First-principles data

Crystal & Space group & Functional & Computed smallest direct band-gap energy E_g,dir [eV] \\
\hline
C18H10N4 & C2/c & r2SCAN+rVV10 & 3.37 \\